1. Si-CH3-terminated amorphous SiO2 (4.1 groups per nm²), reaction HfCl4 → HfCl3* + Cl*, lateral cell area 1.45 nm², under 10 Pa of gas: transition-state theory on ωB97M-V//r²SCAN+rVV10 (remark: r2SCAN+rVV10 missed its lab check on sticking probabilities; an unconfirmed saddle; may include the release of crowding strain; one patch of a glass that a learned potential made; the slab may have a lower form; with estimated vibrations) log10 of the rate constant of the reaction from the adsorbed state in s⁻¹ (250 °C) -6.2
2. amorphous Al2O3 with 7.2 OH per nm², reaction O-[C3H9Si]* + MoOF4 → O-MoOF3* + [C3H9Si]F at a full inhibitor layer of (dimethylamino)trimethylsilane (bound by SiMe3(NMe2) + H* → SiC3H9* + C2H7N; 2.7 per nm²), less one molecule per cell,, 1.11 nm² cell, gas at 10 Pa: transition-state theory on HSE06-D3(BJ)//r²SCAN+rVV10 (remark: not checked against measurements; an unconfirmed saddle; one patch of a glass that a learned potential made; the slab has a lower form; with estimated vibrations) log10 of the rate constant of the reaction from the adsorbed state in s⁻¹ (400 °C) 3.3
3. amorphous Si3N4 with 4.3 NH2 and 4.3 NH per nm², carrying the product of Ru(chd)(CO)3 → Ru(chd)(CO)2* + CO, reaction Ru(chd)(CO)2* + H2 → Ru(chd)(CO)(H2)* + CO (with the co-reactant's H-H bond parted), lateral cell area 1.16 nm², under 10 Pa of gas: transition-state theory on rev-vdW-DF2//r²SCAN+rVV10 (remark: not checked against measurements; a lower path may exist; its edge-sharing tetrahedra may be unusually reactive; one patch of a glass that a learned potential made; the slab has a lower form; with estimated vibrations) log10 of the rate constant of the reaction from the adsorbed state in s⁻¹ (250 °C) -5.2
4. amorphous HfO2 with 6.7 OH per nm², reaction [CH3O3S]* + Hf(NMe2)4 → NMe2* + [CH3O3S]Hf(NMe2)3* (Hf(NMe2)4 = tetrakis(dimethylamido)hafnium) at a full inhibitor layer of methanesulfonic acid (bound by MeSO3H + OH* → CH3SO3* + H2O; 4.2 per nm²), less one molecule per cell,, 1.19 nm² cell, gas at 10 Pa: transition-state theory on ωB97M-V//r²SCAN+rVV10 (remark: not checked against measurements; from a constrained structure, not a true saddle; one patch of a glass that a learned potential made; the reference layer relaxed to a lower form; with estimated vibrations) log10 of the rate constant of the reaction from the adsorbed state in s⁻¹ (250 °C) 1.9
5. bare W(110) slab, reaction [C2H5O]* + Mo(PhEt)2 → [C2H5O]Mo(PhEt)* + PhEt (Mo(PhEt)2 = bis(ethylbenzene)molybdenum) at a full inhibitor layer of ethanol (bound by EtOH → C2H5O* + ½ H2; 6.7 per nm²), less one molecule per cell,, lateral cell area 1.48 nm², under 10 Pa of gas: transition-state theory on rev-vdW-DF2//r²SCAN+rVV10 (remark: not checked against measurements; from a constrained structure, not a true saddle; the reference layer relaxed to a lower form; with estimated vibrations) log10 of the rate constant of the reaction from the adsorbed state in s⁻¹ (250 °C) -15.9
6. bare Mo(110) slab, reaction MoCl5 → MoCl4* + Cl* at a full inhibitor layer of trichloro(propyl)silane (bound by Si(nPr)Cl3 → SiC3H7* + 3 Cl*; 2.0 per nm²), less one molecule per cell,, lateral cell area 1.54 nm², under 10 Pa of gas: transition-state theory on rev-vdW-DF2//r²SCAN+rVV10 (remark: not checked against measurements; an unconfirmed saddle; its electronic state is in doubt; the inhibitors move aside, over an unknown barrier; the reference layer relaxed to a lower form; with estimated vibrations) log10 of the rate constant of the reaction from the adsorbed state in s⁻¹ (400 °C) 10.6
7. TiN(100) (clean surface), reaction Ru(chd)(CO)3 → Ru(chd)(CO)2* + CO* (Ru(chd)(CO)3 = tricarbonyl(1,3-cyclohexadiene)ruthenium) at a full inhibitor layer of butylphosphonic acid (bound by BuPO3H2 → PC4H10O3* + ½ H2; 5.6 per nm²), lateral cell area 1.78 nm², under 10 Pa of gas: transition-state theory on rev-vdW-DF2//r²SCAN+rVV10 (remark: not checked against measurements; a surface atom is drawn up, over an unknown barrier; from a constrained structure, not a true saddle; its electronic state is in doubt; with estimated vibrations) log10 of the rate constant of the reaction from the adsorbed state in s⁻¹ (250 °C) -75.8
8. bare Ru(0001) slab, reaction [C5H7O2]* + Ru(tmm)(CO)3 → [C5H7O2]Ru(tmm)(CO)2* + CO (Ru(tmm)(CO)3 = tricarbonyl(trimethylenemethane)ruthenium) at a full inhibitor layer of acetylacetone (enol) (bound by Hacac → C5H7O2* + ½ H2; 2.5 per nm²), less one molecule per cell,, lateral cell area 1.57 nm², under 10 Pa of gas: transition-state theory on rev-vdW-DF2//r²SCAN+rVV10 (remark: not checked against measurements; from a constrained structure, not a true saddle; the top may be a constrained point on the way into the layer; with estimated vibrations) log10 of the rate constant of the reaction from the adsorbed state in s⁻¹ (250 °C) 4.9